First-principles data

Task: estimate the r2SCAN-D4//ωB97X-D3(BJ) result for the gas-phase ion-pair formation e⁻ + TaS → Ta⁺ + S⁻ + e⁻ (remark: not checked against measurements; a ground state's spin is unsure; an atom's spin-orbit lowering may be too small).
Answer: thermodynamic energy threshold E_thr at 0 K 10.68 eV

Q: What does r2SCAN-D4//ωB97X-D3(BJ) give for neutral loss of NH₂ on electron ionization of gaseous SnH(NH₂)₃ (products: SnH(NH₂)₂⁺ + NH₂ + 2 e⁻) (remark: not checked against measurements)?
A: The thermodynamic energy threshold E_thr at 0 K is 9.62 eV.

Task: estimate the B2GP-PLYP-D3(BJ)//ωB97X-D3(BJ) result for the gas-phase dissociative electron attachment e⁻ + TaH2Cl3 → TaHCl3 + H⁻ (remark: not checked against measurements).
Answer: thermodynamic energy threshold E_thr at 0 K 2.03 eV

Q: What does r2SCAN-D4//ωB97X-D3(BJ) give for the gas-phase dissociative ionization e⁻ + MoMe(CO)2 → MoMe(CO)⁺ + CO + 2 e⁻ (remark: not checked against measurements)?
A: The thermodynamic energy threshold E_thr at 0 K is 9.02 eV.